Crystal; System; Functional; Remark; Stable defect charge at E_F − E_V = 0, with E_V that of a-ZrO2 [e]; Charge state of lowest formation energy at the conduction band minimum of amorphous ZrO2 [e]
oxygen vacancy with incorporated hydrogen near the interface between amorphous ZrO2 and the amorphous SiO2 beneath it; 0.3 Å deep in a-ZrO2, measured from interface 1; r2SCAN; "one site in one model; shallow levels aren't counted; the passivant doesn't stay bonded at the defect; includes a wider rearrangement of the stack; its depth differs with its charge"; 3; -1